Computed values

AlB2P3 (No. 119) by DFT (r2SCAN) -> reciprocal of the direction-averaged inverse hole effective mass 0.312 m_e